DFT results

* amorphous In-Ga-Zn oxide (In:Ga:Zn = 1:4:1), O atom (bonded to 3 Ga; 3.18 Å from the defect) at interstitial H (charge -1; as a hydroxyl; nearest metals Ga at 2.5 Å, Ga at 2.6 Å, In at 2.8 Å, Ga at 2.8 Å and Ga at 3.6 Å): LAK on r²SCAN geometries (remark: such values missed their lab check; a learned potential made the glass; metals trap two of the electrons, and in HSE06 such forms are almost never as stable as charge +1) C_Q (e²qQ/h) of ¹⁷O 4.46 MHz
* amorphous oxide with a metal composition of In:Ga:Zn = 3:2:1, O atom (neighbours Ga at 1.95 Å (which has 3 O), In at 2.14 Å (5 O), In at 2.15 Å (6 O), In at 2.36 Å (6 O); 3.03 Å from the defect) at an O vacancy holding one H (charge +1; as H on metal; the missing O was bonded to 1 In, 1 Ga and 2 Zn; nearest metals Ga at 1.9 Å, Zn at 2.3 Å, In at 2.5 Å, Zn at 2.6 Å and Ga at 3.2 Å): r²SCAN (remark: such values missed their lab check; a learned potential made the glass; includes a lasting rearrangement of the glass; the sign means little, as η is near 1) C_Q (e²qQ/h) of ¹⁷O 2.33 MHz, η_Q 0.99
* gallium zinc oxide (amorphous, 2 Ga per 1 Zn), O atom (bonded to 3 Ga; 2.99 Å from the defect) at an O vacancy (charge 0; the missing O was bonded to 3 Ga; nearest metals Ga at 1.4 Å, Ga at 1.5 Å, Ga at 2.8 Å, Ga at 3.4 Å and Ga at 3.6 Å): HSE06 on r²SCAN geometries (remark: such values missed their lab check; a learned potential made the glass; includes a lasting rearrangement of the glass) C_Q (e²qQ/h) of ¹⁷O 6.76 MHz
* amorphous oxide with a metal composition of In:Ga:Zn = 2:3:1, O atom (bonded to 2 In and 1 Ga at 1.78 to 2.18 Å), defect-free quenched configuration #5: LAK on r²SCAN geometries (remark: such values missed their lab check; a learned potential made the glass) C_Q (e²qQ/h) of ¹⁷O 4.88 MHz
* amorphous oxide with a metal composition of In:Ga:Zn = 1:1:2, O atom (bonded to 1 In, 1 Ga and 1 Zn; 3.54 Å from the defect) at interstitial H (charge -1; as a hydroxyl; nearest metals Zn at 2.2 Å, In at 2.4 Å, Zn at 2.4 Å, Zn at 2.7 Å and Zn at 3.0 Å): HSE06 on r²SCAN geometries (remark: such values missed their lab check; a learned potential made the glass; it may ionize in a larger cell; metals trap two of the electrons, and in HSE06 such forms are almost never as stable as charge +1) C_Q (e²qQ/h) of ¹⁷O 4.51 MHz
* amorphous oxide with a metal composition of In:Ga:Zn = 2:1:3, O atom (bonded to 1 Ga and 3 Zn; 2.79 Å from the defect) at interstitial H (charge +1; as a hydroxyl; nearest metals In at 2.4 Å, Zn at 2.4 Å, Zn at 2.5 Å, Zn at 2.6 Å and Zn at 2.7 Å): r²SCAN (remark: such values missed their lab check; a learned potential made the glass; the sign means little, as η is near 1) C_Q (e²qQ/h) of ¹⁷O 2.93 MHz, η_Q 0.99
* gallium zinc oxide (amorphous, 1 Ga per 2 Zn), O atom (bonded to 1 Ga and 3 Zn; 2.95 Å from the defect) at an O vacancy holding one H (charge +1; as H on metal; the missing O was bonded to 1 Ga and 2 Zn; nearest metals Ga at 1.7 Å, Zn at 1.9 Å, Zn at 3.3 Å, Zn at 3.3 Å and Ga at 3.3 Å): HSE06 on r²SCAN geometries (remark: such values missed their lab check; a learned potential made the glass) C_Q (e²qQ/h) of ¹⁷O 2.54 MHz
* amorphous In-Ga-Zn oxide (In:Ga:Zn = 5:1:3), O atom (bonded to 2 In and 2 Zn; 3.49 Å from the defect) at an O vacancy holding one H (charge -1; as H on metal; the missing O was bonded to 4 In; nearest metals In at 1.8 Å, In at 1.9 Å, In at 2.1 Å, In at 2.8 Å and Ga at 3.7 Å): HSE06 on r²SCAN geometries (remark: such values missed their lab check; a learned potential made the glass; it may ionize in a larger cell; metals trap two of the electrons, and in HSE06 such forms are almost never as stable as charge +1) C_Q (e²qQ/h) of ¹⁷O -1.43 MHz